Crystal & Symmetry & Case & Functional & Mean outward displacement of first-shell atoms from the defect site [angstrom] & Largest displacement of a host atom [angstrom] \\
\hline
Y4Cu2ZnGa & R-3m & neutral Ga-on-Y antisite (next to 4 Cu, 1 Ga and 3 Zn), 32-atom cell & r2SCAN & 0.006 & 0.285 \\
Rb2KYF6 & P21/c & neutral Y vacancy, 40-atom cell & PBEsol & -0.051 & 1.207 \\